Q: What does r²SCAN give for ZnNi(CN)4 [P42/mcm]?
A: The formation energy from the elements is 0.17 eV atom⁻¹.

Task: estimate the r²SCAN result for cubic Ga12NiU4 [Im-3m, cubic].
Answer: atomic volume 18.5 Å3/atom